[r2SCAN] TaN (Fm-3m), free-standing wire, 0.42 nm across and running along [111],, 10 atoms per repeat, as Ta5N5: calculated band gap = 0.66 eV [expt.: undoped TaN (NaCl type, Fm-3m): band gap = 0 eV (a metal, no gap)]
[r2SCAN] BAs (F-43m), in tension along [210], other stresses relaxed (remark: on a k-mesh that may miss the band edges): calculated band gap (at 27.5% tensile strain) = 0.00 eV
[HSE06 on r²SCAN geometries] ScN (Fm-3m), in shear on (001) along [110], other stresses relaxed (remark: past the first instability in r2SCAN; on a coarse k-mesh that may miss the band edges): band gap (at r2SCAN's highest stress) = 0.00 eV
[r2SCAN] SrO (Fm-3m), cleavage along the (110) plane, cut between atomic planes 1.82 Å apart, with Sr and O outermost on both sides (remark: on a k-mesh that may miss the band edges): calculated band gap (at a rigid opening of 0.15 Å) = 3.76 eV, calculated band gap (at a rigid opening of 0.3 Å) = 3.69 eV, calculated band gap (at a rigid opening of 0.45 Å) = 3.59 eV, calculated band gap (at a rigid opening of 0.6 Å) = 3.48 eV, calculated band gap (at a rigid opening of 0.68 Å) = 3.42 eV, calculated band gap (at a rigid opening of 0.8 Å) = 3.35 eV
[r2SCAN] AlN (P6_3mc), cleavage fracture on a (10-10) plane decorated with Se_N substitutional defects, wurtzite structure, 1.62 Se per nm² or 1 per 4 primitive cells of the plane, neutral cell, cut between atomic planes 1.79 Å apart, with Al and N outermost on both sides (remark: on a k-mesh that may miss the band edges): calculated band gap (at a rigid opening of 0.25 Å) = 0.61 eV, calculated band gap (at a rigid opening of 0.45 Å) = 0.41 eV, calculated band gap (at a rigid opening of 0.65 Å) = 0.20 eV, calculated band gap (at a rigid opening of 0.9 Å) = 0.00 eV, calculated band gap (at a rigid opening of 1.4 Å) = 0.00 eV, calculated band gap (at a rigid opening of 2.2 Å) = 0.00 eV
[r2SCAN] GaP (P6_3mc), cleavage along the (10-10) plane, wurtzite structure, cut between atomic planes 2.22 Å apart, with Ga and P outermost on both sides (remark: on a k-mesh that may miss the band edges): calculated band gap (at a rigid opening of 0.15 Å) = 1.66 eV, calculated band gap (at a rigid opening of 0.3 Å) = 1.57 eV, calculated band gap (at a rigid opening of 0.45 Å) = 1.45 eV, calculated band gap (at a rigid opening of 0.55 Å) = 1.35 eV, calculated band gap (at a rigid opening of 0.6 Å) = 1.30 eV, calculated band gap (at a rigid opening of 0.8 Å) = 1.10 eV
[HSE06 on r²SCAN geometries] InAs (F-43m), in shear on (001) along [100], other stresses relaxed (remark: on a coarse k-mesh that may miss the band edges): band gap (at r2SCAN's highest stress) = 0.00 eV
[r2SCAN] NaCl (Fm-3m), in tension along [110], other stresses relaxed (remark: on a k-mesh that may miss the band edges; past the first instability in r2SCAN): calculated band gap (at 22.5% tensile strain) = 4.90 eV, calculated band gap (at 25% tensile strain) = 4.80 eV, calculated band gap (at 25.6% tensile strain) = 4.77 eV, calculated band gap (at 26.2% tensile strain) = 4.75 eV, calculated band gap (at 27.5% tensile strain) = 4.71 eV, calculated band gap (at 28.1% tensile strain) = 4.69 eV